First-principles data

Compound; Symmetry; System; Method; Remark; Result
MnPt5; Cmmm; -; WC; -; "electronic DOS in a window of about ±0.2 eV centered on the Fermi energy 1.052 states/eV per atom; spin polarisation in the vicinity of the Fermi level 23.09 %; largest single-site spin moment (m_max) 3.671 μ_B"
intermetallic LaPtPdIn2; #129; +1.5% shear strain between [110] and [001]; PBEsol; doubtful; electronic DOS in a window of about ±0.2 eV centered on the Fermi energy 0.685 states/eV per atom